{"formula": "(10-10)-oriented WTa2N3 surface", "sg": "P-62m, hexagonal", "case": "thickness t = 4.5 Å", "xc": "DFT-PBE", "workfunction [eV]": 4.52}
{"formula": "Ni", "case": "(001)-oriented film, ≈9 Å thick, Ni → Ru substitution at the outermost Ni sites", "xc": "DFT-PBEsol", "workfunction [eV]": 5.31}
{"formula": "TiNbGe2Si2", "sg": "C2", "case": "(100) surface, 6.4 Å film", "xc": "DFT-r2SCAN", "workfunction [eV]": 4.26}
{"formula": "Ni2GeSi", "case": "(100)-oriented film, ≈9 Å thick, Ge → V substitution at the outermost Ge sites", "xc": "DFT-PBE", "workfunction [eV]": 3.89}
{"formula": "(001)-oriented MoW surface", "sg": "P2_1/m, monoclinic", "case": "thickness t = 15.4 Å", "xc": "DFT-r2SCAN", "workfunction [eV]": 4.32}
{"formula": "MoWSe4", "case": "neutral V_W center in a sheet, supercell of 36 atoms", "xc": "DFT-PBEsol", "workfunction [eV]": 4.95}
{"formula": "(11-20)-oriented TiZrC2 surface", "sg": "R-3m, rhombohedral", "case": "thickness t = 9.6 Å", "xc": "DFT-PBE", "workfunction [eV]": 3.44}
{"formula": "Pt2GeSi", "case": "(100)-oriented film, approximately 7 Å thick, indexed in the ordered unit cell, with Zr on the outermost Ge sites", "xc": "DFT-PBEsol", "workfunction [eV]": 4.08}
{"formula": "NbWMo", "sg": "Fmm2", "case": "(010) surface, 4.5 Å film", "xc": "DFT (LDA)", "workfunction [eV]": 4.77}
{"formula": "(010)-oriented Cr3Ti3S surface", "sg": "Cm, monoclinic", "case": "thickness t = 11.4 Å", "xc": "DFT-PBE", "remark": "doubtful", "workfunction [eV]": 2.83}
{"formula": "(100)-oriented Ni2LaGe2 surface", "sg": "I4/mmm, tetragonal", "case": "thickness t = 8.3 Å", "xc": "AM05", "workfunction [eV]": 3.62}
{"formula": "ZrWSi2", "case": "(010)-oriented film, around 10 Å in thickness, indices relative to the ordered structure's axes", "xc": "DFT-PBE", "workfunction [eV]": 3.48}
{"formula": "(010)-oriented NiTiS2 surface", "sg": "Imm2, orthorhombic", "case": "thickness t = 5.6 Å", "xc": "DFT-PBEsol", "workfunction [eV]": 4.81}
{"formula": "rutile VO2", "sg": "P42/mnm", "case": "(100) surface, 4.6 Å film", "observed": "VO2 (P21/c): work function 4.81 eV", "xc": "DFT-PBEsol", "remark": "doubtful", "workfunction [eV]": 5.40}
{"formula": "(111)-oriented Cu3Au-type LiAu3 surface", "case": "thickness t = 11.5 Å", "xc": "PW91", "workfunction [eV]": 4.69}
{"formula": "SnPbNF", "sg": "Pmm2, orthorhombic", "case": "freestanding sheet, 3-layer slab", "xc": "rev-vdW-DF2", "remark": "doubtful", "workfunction [eV]": 5.16}